{"compound": "Be2SeTe", "space_group": "I-42d", "system": "+1.5% biaxial strain in the (100) plane", "method": "GFN1-xTB (tight binding)", "energy relative to the unstrained cell [meV/atom]": 4.078, "mean in-plane stress, positive in tension [GPa]": 2.216}
{"compound": "In2MgSeS3", "space_group": "P1", "system": "uniaxial [100] strain of +2.4%", "method": "r2SCAN", "energy relative to the unstrained cell [meV/atom]": 1.083, "uniaxial stress, positive in tension [GPa]": 0.567}